Compound; Symmetry; Theory; Remark; E_form [eV/atom]
ordered GaAs0.75Sb0.25; R3m, no. 160; MS-B86bl; doubtful: it includes the strain energy of another functional's geometry; -0.27
Rb3ReH6; Fm-3m; SCAN+rVV10; -; -0.10